Calculated properties

GGA-PBE predicts that Ag2CuSn (#25) has a formation energy per atom of 0.04 eV/atom.

GGA-PBEsol gives NaAu2 (Fd-3m) (-1% biaxial strain in the (001) plane) a density of states at the Fermi level of 0.238 states/eV per atom and a mean in-plane stress (negative in compression) of -1.074 GPa.

rSCAN gives K2NiF4-type Sr2MoO4 (+3% biaxial strain in the (001) plane) a density of states within about 0.2 eV of the Fermi energy of 0.513 states/eV per atom.

GGA-PBEsol predicts that LaCuS2 (P21/c) (at 4 GPa) has a CBM effective mass of 0.46 m_0.

DFT-LDA predicts that CaFeH3 (#221) (remark: doubtful) has a density of states within about 0.2 eV of the Fermi energy of 0.333 states/eV per atom and a spin polarisation near the Fermi level of -24.60 %.

GGA-PBE gives RuCoIr2Si8 (#10) (+3% uniaxial strain along [010]) a density of states within about 0.4 eV of the Fermi energy of 0.445 states/eV per atom, an E_strain of 2.047 meV atom⁻¹ and a uniaxial stress (+ tensile, − compressive) of 1.392 GPa.

MACE-MPA-0 (machine-learned potential) gives Nb2RuAg (#123) an atomic volume of 17.0 Å³/atom.

GFN1-xTB (tight binding) gives GaAl3As4 (Amm2) an atomic volume of 22.2 Å³/atom.

DFT-LDA gives PdSb2 (palladium diantimonide) (#205) (remark: without LO-TO splitting) a highest-frequency Γ mode without LO–TO splitting of 203 cm-1.

CHGNet 0.3.0 (machine-learned potential) gives SiGe (P-6m2) an atomic volume of 22.0 Å³/atom.

GGA-PBE predicts that ScYAlN3 (#156) has a CBM effective mass of 0.31 m_0.

r2SCAN meta-GGA gives NdGeSi (#74) (-1.5% biaxial strain in the (001) plane) a magnetization M of 1.13 μB/atom.